Calculated properties

## C1 Ca3 Se1 Si2 (Cmmm)
SevenNet-l3i5 (machine-learned potential) results
remark: doubtful: the cell and its end members may not have kept one structure
alloy formation enthalpy from the Cmmm parent compounds Ca₃SeC₃ and Ca₃SeSi₃: -60.03 meV atom⁻¹